DFT results

* stranskiite (CuZn₂As₂O₈), (001) surface plane, 18.8 Å film: PBEsol+U magnetic moment per atom 0.08 μ_B/atom